r2SCAN+rVV10 predicts that the etch step (*O)SiF3 + H2O(g) → *OH + SiF3(OH)(g) (H2O breaking the last Si-O back bond; once the site has reacted with 2 HF) on amorphous SiO2 surface bearing 1.4 free OH groups per square nanometer (scission of the 1.59 Å bond at the Si with starting bonds Si-F 1.56, 1.57, 1.58 Å and Si-O 1.59 Å, in-plane cell area 1.45 nm²) (remark: one patch of a glass that a learned potential made; one site of one small amorphous model; the surface is metastable, as it has a lower form; charges from the smooth valence density) has a Bader charge of the reacting Si atom at the transition state of 3.29 e and a Bader charge of the reacting H atom at the transition state of 0.67 e.